First-principles data

Task: estimate the PET-MAD-S 1.6 (machine-learned potential) result for ordered Ta₀.₂Nb₀.₈N [Cm, No. 8] (+3% (001) biaxial strain).
Answer: strain energy 35.95 meV per atom and ⟨σ_∥⟩ (tension positive) 17.32 GPa